Within GGA-PBEsol, Ag_{Au} (12-fold site) in Au5BiMg (P4/mmm, tetragonal) (1 out of 20) is found to have a substitution energy of 0.17 eV.
Within r²SCAN+SOC, Be substituting for Pd (site 2 of 2) in TiAl3-type Pd3In (I4/mmm) (1 in 24) is found to have a substitution energy of 0.61 eV.